DFT results

compound  space group  system  functional  result
Cu2HgGeS2Se2  Fmm2  -  PET-OMAD-S (machine-learned potential)  minimum optical phonon frequency ω_min at the Γ point (imaginary modes negative) 36.73 cm⁻¹; lattice thermal conductivity (κ_xx + κ_yy + κ_zz)/3 at 300 K 1.466 W/(m·K); average κ_L at 300 K (isotopically pure) 1.473 W/(m·K)
K2GaF5  P4/mmm  -  hybrid DFT (HSE06)  minimum optical phonon frequency ω_min at the Γ point (imaginary modes negative) 51.29 cm⁻¹
Cs2MoOBr5  I4mm  cell parameters taken from Cs2MoOCl5  DFT (r2SCAN)  minimum optical phonon frequency ω_min at the Γ point (imaginary modes negative) 16.27 cm⁻¹
α-Ti  P63/mmc  -  vdW-DF  minimum optical phonon frequency ω_min at the Γ point (imaginary modes negative) 128.9 cm⁻¹
Ag4Zn2InGa  Cmmm  -  PET-MAD-S 1.6 (machine-learned potential)  minimum optical phonon frequency ω_min at the Γ point (imaginary modes negative) 39.68 cm⁻¹
MoPt3  I4/mmm  -  SevenNet-0 (machine-learned potential)  minimum optical phonon frequency ω_min at the Γ point (imaginary modes negative) 69.97 cm⁻¹
ZrNb3C3  R3m  under 3 GPa pressure  DFT (PBEsol)  minimum optical phonon frequency ω_min at the Γ point (imaginary modes negative) 75.32 cm⁻¹
BaMgPdCd  R3m  -  DFT (r2SCAN)  minimum optical phonon frequency ω_min at the Γ point (imaginary modes negative) 59.20 cm⁻¹
Ti6HfNb2In3  Cmmm  biaxially strained by +2.4% in the (001) plane, cell otherwise fixed  DFT (r2SCAN)  minimum optical phonon frequency ω_min at the Γ point (imaginary modes negative) 31.73 cm⁻¹
YCo2Ge2  I4/mmm  under biaxial strain of +3% in the (001) plane  AM05  minimum optical phonon frequency ω_min at the Γ point (imaginary modes negative) 118.3 cm⁻¹
Nb4TiMo3  P4/mmm  -  DFT (PBEsol)  minimum optical phonon frequency ω_min at the Γ point (imaginary modes negative) 47.53 cm⁻¹; basal-plane resistivity due to electron-phonon scattering at 300 K 20.49 μΩ cm; ρ_ph(300 K) along c 34.98 μΩ cm; λ_ep 0.911; electronic mean free path at T = 300 K 3.546 nm
NaLi2LaP2  P-3m1  -  DFT (PBEsol)  minimum optical phonon frequency ω_min at the Γ point (imaginary modes negative) 117.2 cm⁻¹
Rb2TeO2F4  I4/m  -2.4% uniaxial deformation along [001]  r2SCAN+D3(BJ)  minimum optical phonon frequency ω_min at the Γ point (imaginary modes negative) 17.22 cm⁻¹; average high-frequency dielectric constant 2.179; polarization-averaged long-wavelength refractive index 1.476; refractive index difference n_e − n_o 0.041
BiSeBr (bismuth selenide bromide)  P63mc  under biaxial strain of +0.75% in the (0001) plane  rVV10  minimum optical phonon frequency ω_min at the Γ point (imaginary modes negative) 20.93 cm⁻¹
NiAs-type AlP  P63/mmc  -  hybrid DFT (HSE06)  minimum optical phonon frequency ω_min at the Γ point (imaginary modes negative) 182.5 cm⁻¹
In7NP6  I-4m2  -  GFN1-xTB (tight binding)  minimum optical phonon frequency ω_min at the Γ point (imaginary modes negative) 35.89 cm⁻¹
NiCu4  I4/m  -  DFT (PBEsol)  minimum optical phonon frequency ω_min at the Γ point (imaginary modes negative) 171.1 cm⁻¹
Cu2TeI6  R-3  -  rVV10  minimum optical phonon frequency ω_min at the Γ point (imaginary modes negative) 32.39 cm⁻¹
ZrNbGe2O8  Immm  under 5 GPa pressure  PET-OMat-S (machine-learned potential)  minimum optical phonon frequency ω_min at the Γ point (imaginary modes negative) 125.0 cm⁻¹
S (elemental sulfur)  P3221  +1.5% uniaxial deformation along [0001]  HSE06+D3  minimum optical phonon frequency ω_min at the Γ point (imaginary modes negative) 18.26 cm⁻¹
Mg6TiO8  Fm-3m  -  DFT (r2SCAN)  minimum optical phonon frequency ω_min at the Γ point (imaginary modes negative) 195.8 cm⁻¹
BaRuAs  P4/nmm  biaxially strained by +2% in the (001) plane, cell otherwise fixed  PET-OMat-S (machine-learned potential)  minimum optical phonon frequency ω_min at the Γ point (imaginary modes negative) 59.16 cm⁻¹
BaPtGaSn2  I4mm  -  DFT (PBEsol)  minimum optical phonon frequency ω_min at the Γ point (imaginary modes negative) 66.97 cm⁻¹; basal-plane resistivity due to electron-phonon scattering at 300 K 26.50 μΩ cm; ρ_ph(300 K) along c 19.39 μΩ cm; λ_ep 0.332; electronic mean free path at T = 300 K 11.46 nm
PdAuZn  Cm  -  hybrid DFT (HSE06)  minimum optical phonon frequency ω_min at the Γ point (imaginary modes negative) 69.62 cm⁻¹
L12 Fe3Ga  -  biaxially strained by +2% in the (001) plane, cell otherwise fixed  hybrid DFT (HSE06)  minimum optical phonon frequency ω_min at the Γ point (imaginary modes negative) 174.5 cm⁻¹
SrRh2As2  I4/mmm  -  hybrid DFT (HSE06)  minimum optical phonon frequency ω_min at the Γ point (imaginary modes negative) 97.12 cm⁻¹
Ba2CdGa2O6  C2/m  -  hybrid DFT (HSE06)  minimum optical phonon frequency ω_min at the Γ point (imaginary modes negative) -55.23 cm⁻¹
ZnSiN2 (zinc silicon nitride)  R-3m  -  DFT (LDA)  minimum optical phonon frequency ω_min at the Γ point (imaginary modes negative) 108.7 cm⁻¹
Ag2SnCl6  R-3  -  DFT (PBEsol)  minimum optical phonon frequency ω_min at the Γ point (imaginary modes negative) 12.47 cm⁻¹; average high-frequency dielectric constant 3.559; polarization-averaged long-wavelength refractive index 1.887
Cs3ClI2  P-3m1  -  MACE-MPA-0 (machine-learned potential)  minimum optical phonon frequency ω_min at the Γ point (imaginary modes negative) 28.26 cm⁻¹
MoCuAl2  P4/mmm  -  PET-OMat-S (machine-learned potential)  minimum optical phonon frequency ω_min at the Γ point (imaginary modes negative) 158.3 cm⁻¹
BaSr5SSe3Te2  Cm  -  hybrid DFT (HSE06)  minimum optical phonon frequency ω_min at the Γ point (imaginary modes negative) 50.30 cm⁻¹